| Formula | Symmetry | System | Method | Result |
|---|---|---|---|---|
| Bi2Sn2Se5 | No. 164 | - | r2SCAN+rVV10 | net magnetic moment 0.00 μB/atom |
| monoclinic dilithium carbonate | - | (10-2) facet | DFT-r2SCAN | surface energy 0.35 J/m2 |